DFT results

PBE+D3(BJ) run on Ba1 N2 Si1 [R3m, rhombohedral] (remark: without LO-TO splitting) finished: highest zone-center phonon frequency = 1026 cm⁻¹